At the r²SCAN level, trigonal Hf<sub>3</sub>Sc<sub>2</sub>N<sub>4</sub> (10-13) (space group P-3m1) (HfN termination above ScN) shows a workfunction of 2.90 eV.

According to r²SCAN, the (001) surface of PrAlGe (space group I41md) (ending in half a plane of Pr over Al) has a workfunction of 3.19 eV.

According to r²SCAN, the (01-12) surface of CoNi4 (space group R-3m) (ending in Ni over Ni and Co) has a workfunction of 4.73 eV.

According to r²SCAN, cubic InPt<sub>4</sub>Gd (111) (space group F-43m) (half a layer of In termination above 3 Pt) has a workfunction of 4.52 eV.

At the r²SCAN level, trigonal Al<sub>13</sub>Ba<sub>7</sub> (0001) (space group P-3m1) (half a layer of Ba termination above Al) shows a workfunction of 2.21 eV.

At the r²SCAN level, hexagonal SnRhZr (0001) (space group P-62m) (Rh<sub>2</sub>Sn<sub>3</sub> termination above Zr<sub>3</sub>Rh) shows a workfunction of 4.58 eV.

According to r²SCAN, hexagonal TaTiGeC (10-11) (space group P6<sub>3</sub>mc) (Ta termination above C) has a workfunction of 3.98 eV.

At the r²SCAN level, rhombohedral RuSr<sub>3</sub>O<sub>6</sub> (10-11) (space group R-3) (O termination above Sr) shows a workfunction of 4.02 eV.

According to r²SCAN, the (11-20) surface of Li(O2)4 (space group R-3m) (ending in LiO4 over 4 O) has a workfunction of 4.71 eV.

At the r²SCAN level, the (111) surface of MnInCr4S8 (space group F-43m) (ending in Mn over 3 S) shows a workfunction of 6.00 eV.

According to r²SCAN, half-Heusler PdScSb (111) (Sc termination above Pd) has a workfunction of 3.42 eV.

At the r²SCAN level, cubic AlW<sub>3</sub> (110) (space group Pm-3n) (half a layer of Al termination above W) shows a workfunction of 4.53 eV.

At the r2SCAN+rVV10 level, monoclinic Ba<sub>5</sub>P<sub>5</sub>I<sub>3</sub> (20-1) (space group C2/m) (2 I termination above I) shows a workfunction of 4.26 eV.

At the r²SCAN level, monoclinic Al<sub>2</sub>Ga<sub>4</sub>La<sub>3</sub> (20-1) (space group C2/m) (Ga termination above La) shows a workfunction of 3.80 eV.

At the r²SCAN level, tetragonal Rh<sub>2</sub>TbB<sub>2</sub>C (101) (space group I4/mmm) (half a layer of Tb termination above Rh) shows a workfunction of 3.22 eV.

At the r²SCAN level, orthorhombic GaZr<sub>5</sub> (110) (space group Cmmm) (Zr termination above Ga) shows a workfunction of 3.35 eV.

According to r²SCAN, hexagonal Pb<sub>3</sub>Zr<sub>5</sub>S (0001) (space group P6<sub>3</sub>/mcm) (Zr (out of Zr<sub>2</sub>S) termination above Zr<sub>3</sub>Pb<sub>3</sub>) has a workfunction of 3.29 eV.

At the r²SCAN level, cubic ordered Zr<sub>0.125</sub>Ti<sub>0.875</sub>N (100) (space group Fm-3m) (Ti<sub>4</sub>N<sub>4</sub> termination above ZrTi<sub>3</sub>N<sub>4</sub>) shows a workfunction of 2.82 eV.

According to r²SCAN, monoclinic SnIn<sub>3</sub>Ba<sub>2</sub> (20-1) (space group Cm) (Ba termination above In and In) has a workfunction of 2.39 eV.

According to r²SCAN, the (100) surface of ZrNiBi (space group F-43m) (ending in half a plane of Ni over ZrBi) has a workfunction of 3.95 eV.

According to r²SCAN, hexagonal SnNiY (11-21) (space group P-62m) (2 Ni termination above 2 Y) has a workfunction of 3.49 eV.

According to r²SCAN, orthorhombic In<sub>3</sub>Sr<sub>7</sub>O<sub>2</sub> (110) (space group Cmmm) (Sr termination above In, Sr and In) has a workfunction of 2.66 eV.

According to r²SCAN, the (110) surface of BaNi2Ge2 (space group I4/mmm) (ending in half a plane of BaGe2 over 2 Ni) has a workfunction of 3.20 eV.

At the r²SCAN level, orthorhombic FeB<sub>2</sub> (110) (space group Pnma) (B termination above FeB) shows a workfunction of 4.64 eV.